[DFT-PBE] monoclinic O6 Pb2 Sn1 Zr1 [Cm] (remark: without LO-TO splitting): highest Γ-point phonon frequency = 677 cm^-1
[DFT-PBEsol] Al5As4Sb [I-4m2], +1% biaxial strain in the (001) plane (remark: without LO-TO splitting): highest Γ-point phonon frequency = 367 cm^-1
[PET-MAD-S 1.6 (machine-learned potential)] monoclinic C1 N5 Ti6 [P2/m] (remark: without LO-TO splitting): highest Γ-point phonon frequency = 632 cm^-1
[SevenNet-0+D3(BJ) (machine-learned potential)] trigonal S2 Se2 Ti1 Zr1 [P3m1] (remark: without LO-TO splitting): highest Γ-point phonon frequency = 338 cm^-1
[AM05] cubic calcium hydride [Fm3̄m], at p = 3 GPa (remark: without LO-TO splitting): highest Γ-point phonon frequency = 975 cm^-1
[MEAM (force field)] FeCo4Ni3 [P-4m2] (remark: without LO-TO splitting): highest Γ-point phonon frequency = 298 cm^-1
[PBE+D3(BJ)] rhombohedral Al2 Br1 P1 [R3m], cell parameters taken from Ga₂PBr (remark: without LO-TO splitting): highest Γ-point phonon frequency = 481 cm^-1
[DFT-PBEsol] delafossite ScCuO₂ [R3̄m] (remark: without LO-TO splitting): highest Γ-point phonon frequency = 693 cm^-1